Simulation summary

InGaZnO4 (R3m) containing 1.4×10²¹ cm⁻³ of Te_Ga defects (11.1% of Ga sites), Ga and Zn on separate crystal planes, periodically arranged neutral dopants, cell fixed to the undoped r2SCAN one, site point group m, spin-orbit interaction omitted; TASK on r2SCAN geometries (remark: not checked against measurements; another form is close in energy, and other methods may prefer it); mean energy of the minority-spin Te p level in the conduction band (above the valence band edge): 2.96 eV; bottom of the minority-spin Te p level in the conduction band (above the valence band edge): 2.91 eV; top of the minority-spin Te p level in the conduction band (above the valence band edge): 2.99 eV; filling of the minority-spin Te p level in the conduction band: 0.0 %; share on Te of the minority-spin Te p level in the conduction band: 54 %